Computed values

1. Ca3CdSe4 [Pm-3m, #221]: HSE06 computed bandgap energy 0.42 eV
2. Nd2Ni12P7 [P-6, #174]: r²SCAN G-modulus 78 GPa, tensile modulus 204 GPa
3. BeAlCrO4 [P4122]: r²SCAN G-modulus 145 GPa, tensile modulus 356 GPa
4. Ca2AlTaO6 [R3]: r²SCAN G-modulus 69 GPa, tensile modulus 180 GPa